According to r²SCAN, the metal with the most spin at an O vacancy holding one H (charge 0; with one electron trapped on metals) in amorphous 1:3:6 indium-gallium-zinc oxide (remark: not checked against measurements; a learned potential made the glass; this method's Ga and In couplings were 30 to 70% too small in two measured radicals; the isotropic part lacks core polarization; such forms are almost never the stable ones; most sites may ionize in a larger cell) has a mean ¹¹⁵In Fermi-contact coupling over 4 sites that are In of 5262 MHz, a ¹¹⁵In isotropic hyperfine constant A_iso (lowest of the 4 sites at which that atom is In) of 4137 MHz, an isotropic part of the ¹¹⁵In hyperfine tensor (highest across 4 sites where the atom concerned is In) of 6538 MHz and a 1σ spread of ¹¹⁵In A_iso over 4 sites where that metal is In of 1126 MHz. According to HSE06 on r²SCAN geometries, an In atom (neighbours O at 2.05, 2.10, 2.13, 2.18 and 2.19 Å; nearest metal Zn at 2.99 Å; 4.66 Å from the defect) at an O vacancy holding one H (charge 0; as H on metal; the missing O was bonded to 2 In and 1 Ga; nearest metals Ga at 1.9 Å, In at 2.3 Å, In at 2.4 Å, In at 2.9 Å and Ga at 3.2 Å) in low-density amorphous InGaZnO4 (5.24 g/cm³) (remark: not checked against measurements; a learned potential made the glass; this method's Ga and In couplings were 30 to 70% too small in two measured radicals; the isotropic part lacks core polarization; this form is never the stable one in HSE06) has an isotropic ¹¹⁵In HFCC of 103 MHz, a principal ¹¹⁵In hyperfine coupling constant of least magnitude of 102 MHz, an A_mid(¹¹⁵In) (hyperfine principal value of intermediate magnitude) of 102 MHz and a largest-magnitude principal value of the ¹¹⁵In hyperfine tensor of 107 MHz.